Simulation summary

formula & space group & system & method & remark & result \\
\hline
CaSnS$_{2}$ & #123 & -1.5% biaxial strain in the (001) plane & DFT (LDA) & - & energy difference ΔE with respect to the unstrained lattice 5.726 meV atom⁻¹; avg. in-plane stress (+ = tension) -2.820 GPa \\
Be$_{2}$CdZn$_{2}$Se$_{5}$ & #160 & - & SOGGA11 & - & electron band mass 0.15 m0 \\
InGaY$_{4}$N$_{6}$ & #8 & - & DFT-PBEsol & without LO-TO splitting & highest phonon wavenumber at q = 0 (without LO–TO splitting) 635 cm^-1 \\
GaAl$_{2}$As$_{2}$Sb & #119 & - & HSE06@PBE & - & theoretical E$_{g}$ 1.68 eV \\
AuCoP & #129 & on the lattice of RhCoP & DFT (r2SCAN) & - & D(E) averaged from about 0.2 eV below to about 0.2 eV above E$_{F}$ 0.723 states/eV per atom \\
TlAlPAs & Cc & - & TM & - & E$_{form}$ -0.10 eV atom⁻¹ \\
CdSn$_{2}$I$_{6}$ & #12 & - & SCAN+rVV10 & - & E$_{form}$ -0.77 eV atom⁻¹ \\
Al$_{2}$CS & #122 & - & rMGGAC & doubtful & harmonic mean of the directional hole effective masses 0.564 m0 \\
La$_{3}$Ga$_{2}$ & #139 & - & HSEsol & - & mean atomic volume 28.3 Å³ per atom \\
Na$_{2}$Hg$_{2}$TeSe & #12 & - & optB88-vdW & - & electron band mass 0.31 m0 \\
MgNiTh$_{2}$N$_{4}$ & #25 & - & hybrid DFT (HSE06) & doubtful & theoretical direct band gap 0.872 eV \\
Ti$_{6}$Cd$_{2}$Cu & #69 & +2.25% uniaxial strain along [010] & HISS & - & mean atomic volume 17.4 Å³ per atom \\
CsPOBrCl3 & P1 & - & DFT (r2SCAN) & - & E$_{form}$ -1.35 eV atom⁻¹ \\
NbMo$_{2}$SiC$_{4}$ & #156 & - & SevenNet-l3i5 (machine-learned potential) & doubtful: it relaxed to a cell whose proportions differ from the given one's by over 8% & mean atomic volume 12.4 Å³ per atom \\
In$_{3}$Ga$_{3}$P$_{4}$As$_{2}$ & #156 & - & PET-MAD-S 1.6+D3(BJ) (machine-learned potential) & - & bulk modulus B 69 GPa \\
LaAgGa$_{2}$ & #166 & - & DFT-PBEsol & without LO-TO splitting & highest phonon wavenumber at q = 0 (without LO–TO splitting) 187 cm^-1 \\